Calculated properties

* orthorhombic Fe5PtPdNi3 (Amm2, no. 38): EAM (force field) softest optical mode frequency at q = 0 (negative if unstable) 88.55 cm⁻¹
* rhombohedral Pb5C2Ge3 (R3m, no. 160): PET-OMAD-S (machine-learned potential) softest optical mode frequency at q = 0 (negative if unstable) 17.59 cm⁻¹
* cubic In4SnTe4 (Pa-3, no. 205): LDA softest optical mode frequency at q = 0 (negative if unstable) 23.77 cm⁻¹
* rhombohedral W4Mo3 (R-3m, no. 166): HSE06 softest optical mode frequency at q = 0 (negative if unstable) 145.9 cm⁻¹
* cubic MnCo2In (Fm-3m, no. 225): PBEsol softest optical mode frequency at q = 0 (negative if unstable) 203.8 cm⁻¹
* La3Fe2Co6Ni (R-3m): PET-OMat-S (machine-learned potential) softest optical mode frequency at q = 0 (negative if unstable) 52.70 cm⁻¹
* triclinic C5H5BrNO4Re (P-1, no. 2), at 3 gigapascals: PET-OMat-S+D3(BJ) (machine-learned potential) softest optical mode frequency at q = 0 (negative if unstable) 35.12 cm⁻¹
* Ba2AuO2F (R-3m): SevenNet-0 (machine-learned potential) softest optical mode frequency at q = 0 (negative if unstable) 38.39 cm⁻¹
* tetragonal Pt4Zn3Al (I4/mmm, no. 139): PBEsol softest optical mode frequency at q = 0 (negative if unstable) 71.02 cm⁻¹
* MgMnCoPt (F-43m): HSE06 softest optical mode frequency at q = 0 (negative if unstable) 130.8 cm⁻¹
* hexagonal VNiGa (P63/mmc, no. 194): PET-OMat-S (machine-learned potential) softest optical mode frequency at q = 0 (negative if unstable) 88.46 cm⁻¹
* trigonal Se (P3121, no. 152), ε_[11-20] = +4.5%, uniaxial: LDA (remark: doubtful: it relaxed to a cell whose proportions differ from the given one's by over 8%) softest optical mode frequency at q = 0 (negative if unstable) 130.7 cm⁻¹